Crystal & Space group & Method & Magnetic moment per atom [μ_B/atom] \\
\hline
Cu2HgSiSeS3 & Cm & r2SCANh & 0.00 \\
Ag2HgI4 & P-42m & r2SCAN+rVV10 & 0.00 \\
Ru2Co5Si & No. 55 & r2SCAN & 1.37 \\
LiPd & P-6m2 & r2SCAN & 0.00 \\
Cu3CsO2 & No. 164 & r2SCAN+U & 0.00 \\
Sr2ZnAsN & P21/m & r2SCAN+rVV10 & 0.00 \\
Cd2MgTe3 & No. 9 & r2SCAN & 0.00 \\
In5Te6 & C2/m & r2SCAN+rVV10 & 0.00 \\
Sn3Zr5Se & No. 193 & r2SCAN & 0.00 \\
Fe5GaGe2 & I4/mmm & r2SCAN & 1.68 \\
RhSbSe & No. 198 & r2SCAN+rVV10 & 0.00 \\
monoclinic double perovskite MoCaSr2O6 & - & r2SCAN & 0.00 \\